Simulation summary

[RPBE//rev-vdW-DF2] CH3C(O)2CHC(O)O adsorbed on the Rh(100) surface (remark: the same calculation in rev-vdW-DF2 missed its lab check): ΔEf (vs. CH4(g), H2O(g), H2(g)) = 7.33 eV
[r²SCAN on HSE06 geometries] wurtzite aluminum nitride, Ti_{Al}–Zn_{Al} center, charge -1, spin 1/2, about Cs symmetry, nucleus: Ti with 4 N at 1.90 to 2.10 Å, part of the defect and with the most spin (remark: not checked against measurements): quadrupole coupling constant eQV_zz/h for titanium-47 = 25.3 MHz
[HSE06 on r²SCAN geometries] amorphous oxide with a metal composition of In:Ga:Zn = 3:1:2, O atom (bonded to 2 In and 1 Ga; 3.01 Å from the defect) at an O vacancy holding two H (charge 0; as two H on metals; the missing O was bonded to 1 In and 2 Zn; nearest metals Zn at 2.0 Å, In at 2.0 Å, Zn at 2.3 Å, In at 3.2 Å and Ga at 3.5 Å) (remark: such values missed their lab check; a learned potential made the glass): ¹⁷O C_Q = 4.92 MHz
[LC-ωPBE] an O vacancy near the interface of SiO2 on the polar faces of GaN, 1.1 Å into the amorphous SiO2 from interface 2, the N face, (000-1), of GaN against SiO2, total charge 0, reaction: Si-Si + a free H atom → Si• + H-Si, or a bridge of H (remark: one path at one site in one model; not checked against measurements): activation barrier in the forward direction = 1.00 eV, Ea,rev = 2.02 eV, energy change of the reaction (products minus reactants) = -1.02 eV
[PBEsol on HSE06 geometries] alpha-quartz silica (space group P3221, trigonal), C_{O}–Cu_{i} center, charge +2, spin 1/2, about C1 symmetry, nucleus: O with 2 Si at 1.58 to 1.64 Å, 2.81 Å from the atom with the most spin (remark: may be spin-contaminated): ¹⁷O Fermi contact term = -6.49 MHz, ¹⁷O anisotropic HFCC A_aniso (A∥ = A_iso + 2A_aniso) = -7.72 MHz, nuclear quadrupole coupling constant of ¹⁷O = -4.89 MHz, net spin within the atom's Voronoi cell = 0.045 electrons
[DFT (r2SCAN)] ZnO (space group P63mc), wurtzite structure, in uniaxial strain normal to (10-10), lateral lattice held: minimum phonon frequency over q-points commensurate with a small supercell at a tensile strain of 15% (excluding acoustic modes at Γ, imaginary given as negative) = 2.28 THz
[LDA on r²SCAN+rVV10 geometries] short-circuited Ru/wz-AlN/Ru heterostructure with all layers (0001)-oriented, 8 cation planes thick, hcp Ru strained to fit the film, abrupt single-domain model, with 1 N added for each outermost cation at its top interface, polarized toward the top interface (remark: not checked against measurements; sensitive to the k-mesh in the reference capacitor): top-contact Schottky barrier for electrons minus that of the stoichiometric contact = 0.03 eV
[DFT (r2SCAN)] β-Si3N4 (space group P63/m), B on Si's site next to Si on N's site, on the N site with 3 Si neighbours at a mean 1.73 Å, net spin 0 μB at charge 0 and 1 μB at charge -1 (remark: the same atoms are lower as another defect; one charge is never the lowest (negative U)): mass-weighted displacement ΔQ between charge states 0 and -1 = 3.02 amu^½ Å, maximum atomic displacement between charge states 0 and -1 = 0.45 Å
[DFT (PBEsol)] cubic Pt (platinum) (space group Fm-3m, cubic), cobalt as a solute on the (111) face, Co dopant occupying a step-edge Pt lattice site, one dopant per 8.3 Å step length, non-reconstructed (332) vicinal slab, 12.8 Å terraces, close-packed B-step with a triangular microfacet: local magnetic moment on Co = 2.1 Bohr magnetons
[DFT (PBEsol)] 4H-silicon carbide (space group P63mc, hexagonal), Mn_{Si} defect, 4H structure, k site of the Si sublattice, defect charge -1, 4 unpaired spins (remark: its small supercell probably lowers the symmetry; rough, as its electronic state depends on the k-points): manganese–carbon distance for the 3 closest carbon neighbors = 1.98 Å, interatomic distance r(Mn–C) to the 4th closest C atom = 2.00 Å
[HSE06 at r²SCAN's lattice] zinc-blende GaP (space group F-43m), N on P's site next to a vacancy of P, charge +1, C1 symmetry, local vibrational mode: the 3rd highest of 3: ω_harm (64-site cell, 1 k-point) = 438 cm^-1
[PBEsol on r²SCAN geometries] tetragonal NbAl3 (niobium trialuminide) (space group I4/mmm, tetragonal), vacancy-mediated antimony diffusion, occupying the Al lattice site, associated with a missing Al atom (remark: the same calculation in r2SCAN missed its lab check): activation energy of diffusion at a fixed vacancy concentration = 0.29 eV